Calculated properties

compound  space group  system  theory  result
Ta2V2GeSi  P4mm  -  r2SCAN+SOC  formation energy from the elements -0.5 eV atom⁻¹
rhombohedral Ga3B2P3Sb2  R3m  +0.5% (0001) biaxial strain  DFT-HSE06  computed E_gap 0.0 eV
CaCu2  Imma  -  SG4  density of states N(E) averaged over approximately EF ± 0.2 eV 0.384 states/eV per atom
Mg2CdZnO4  I-42m  +0.8% biaxial strain in the (001) plane  AM05  E_strain 0.060 meV per atom; average in-plane normal stress (+ tensile, − compressive) 0.614 GPa